Calculated properties

crystal	system	method	remark	shortest bond from adsorbate H to surface Ru [Å]
H adatom on Ru(0001) precovered with 9.8 O atoms per nm²	A = 1.02 nm²	rev-vdW-DF2	-	1.81
H2 on the bare RuAl(110) surface	molecular adsorption, coverage 1.00 nm⁻²	vdW-DF2	partly dissociated, with a bond stretched by over 18%	1.83
atomic H adsorbed on Ru/Si-terminated CsCl-type RuSi(110)	-	rev-vdW-DF2	-	1.64